Computed values

Ag<sub>2</sub>Cu<sub>7</sub> in C2/m, neutral point defect N<sub>i</sub>, 27 atoms/cell | DFT (PBEsol) | average DOS within approximately ±0.4 eV of the Fermi level: 0.290 states/eV per atom
Ga<sub>7</sub>N<sub>2</sub>P<sub>2</sub>As<sub>3</sub> in P1 | DFT (PBEsol) | computed largest E<sub>g</sub> near the Fermi energy: 0.276 eV | computed HOMO-LUMO gap: 0.276 eV